DFT results

## HfMoO4 in P21/c
DFT (PBEsol) results
formation energy per atom: -2.70 eV/atom

## NbSiCSn in P3m1
MACE-MPA-0 (machine-learned potential) results
formation energy per atom: 0.41 eV/atom